* NbTa2Ge2Si4 in Fmm2: PET-OMAD-S (machine-learned potential) (remark: without LO-TO splitting) highest zone-center phonon 317 cm-1
* Co$_2$AgS$_4$ in Fd$\bar{3}$m, cubic, at 7.5 GPa: PET-OMAD-S (machine-learned potential) volume 15 Å³/atom
* In$_3$AuAl$_3$Ge$_2$ in P$\bar{6}$2m, hexagonal, -2.4% biaxial strain in the (10-10) plane: DFT (LDA) density of states within about 0.2 eV of the Fermi level 0.353 states/eV per atom
* ordered InTe0.25Se0.25S0.5 in P1, 30% unlike-species pairs, Cm ordering: r²SCAN+D3(BJ) energy relative to the Cm order with 50% unlike pairs 8.214 meV/atom
* Sc$_4$TaNbCo$_6$ in I4/mmm, tetragonal: SevenNet-0 (machine-learned potential) lowest optical phonon at the zone centre (negative if imaginary) -33.15 cm⁻¹
* TcOF4 in C2/c: r²SCAN+rVV10 mean distance from the Tc site to its 5 nearest neighbours 1.812 Å
* Ta$_3$W$_2$Mo$_3$ in Pmmm, orthorhombic, +2% biaxial strain in the (001) plane: DFT (PBEsol) density of states within about 0.2 eV of the Fermi level 0.523 states/eV per atom, energy relative to the unstrained cell 18.82 meV/atom, mean in-plane stress, positive in tension 9.267 GPa
* Pb2SnZnTe4 in P4/mmm, at 2 GPa: DFT (r2SCAN) change in volume -4.231 %
* Ti$_2$Ta$_2$Se$_7$Te in Pm, monoclinic, -3% biaxial strain in the (001) plane: DFT (LDA) density of states within about 0.4 eV of the Fermi level 0.460 states/eV per atom
* BaSrCo4O8 in P-3: hybrid DFT (HSE06) magnetic moment 0.3 μB/atom
* BaAg$_2$PbSi in I4mm, tetragonal: HSE03 density of states within about 0.2 eV of the Fermi level 0.335 states/eV per atom
* Pb$_2$BiTaO$_6$ in Pmm2, orthorhombic: HSEsol calculated band gap 2.2 eV
* Hf$_4$MoIr$_3$ in I4/mmm, tetragonal: r²SCAN+SOC density of states within about 0.2 eV of the Fermi level 0.343 states/eV per atom
* Rb2SnH5F in I4mm: optPBE-vdW median energy of the optical transitions 7.322 eV
* B2 WMo in Pm-3m, +1% biaxial strain in the (001) plane: EAM (force field) lowest optical phonon at the zone centre (negative if imaginary) 187.8 cm⁻¹
* Cu$_2$PbSe$_2$Te in Imm2, orthorhombic: DFT (r2SCAN) density of states within about 0.2 eV of the Fermi level 0.589 states/eV per atom
* MgRh$_4$Al$_3$ in Cmmm, orthorhombic: DFT (r2SCAN) lattice constant a 6.006 Å, lattice constant b 12.01 Å, lattice constant c 2.989 Å, density 7.961 g/cm³, mean distance to the nearest neighbour 2.578 Å
* Ti$_2$TaMo$_5$ in P4$_2$/mmc, tetragonal: DFT (r2SCAN) volume 16 Å³/atom
* Sr3Mg4Y in P4/mmm: WC volume 33 Å³/atom
* kesterite-type Cu$_2$ZnGeTe$_4$, +0.5% uniaxial strain along [001]: DFT (PBEsol) calculated band gap 0.0 eV
* CsKTeF$_6$ in P312, trigonal: hybrid DFT (HSE06) density 3.138 g/cm³, mean distance to the nearest neighbour 2.250 Å, lattice constant a 6.549 Å, lattice constant c 5.893 Å, mean distance from the Te site to its 6 nearest neighbours 2.074 Å
* C$_{14}$H$_{16}$Cu$_2$N$_8$S$_4$ in P$\bar{1}$, triclinic, at 0.5 GPa: HSE06+D3(BJ) largest spin moment on one atom 0.592 μB
* CrMnSb2O8 in Cmmm: hybrid DFT (HSE06) largest spin moment on one atom 3.769 μB
* Cr5Rh in P4/mmm: PBEsol+SOC (remark: doubtful) density of states within about 0.2 eV of the Fermi level 0.929 states/eV per atom, largest spin moment on one atom 1.987 μB, largest orbital moment on one atom, in size 0.030 μB